Calculations on the gas-phase ligand exchange InHF2 + BH3 → InH2F + BH2F with ωB97X-D3(BJ) yield a r_In–H (new bond in product 1) of 1.70 angstrom, a Mayer bond order (MBO) of the newly formed In–H bond in the first product of 0.95, a partial atomic charge (Hirshfeld) on In in product 1 of 0.63 e, a new B–F bond length in the second product of 1.32 angstrom, a Mayer's bond order for the new boron-fluorine bond in the second-listed product of 1.21 and a Hirshfeld charge on B in the second product of 0.26 e.